DFT results

| formula | system | method | equilibrium length of the product's new Y-F bond [angstrom] |
|---|---|---|---|
| bare bixbyite Y2O3(111) | etch step *YF + HF(g) → *YF-F + H (on 1 O) (HF splitting its H-F bond; once the site has reacted with 1 HF), 1.94 nm² cell | r2SCAN+rVV10 | 2.12 |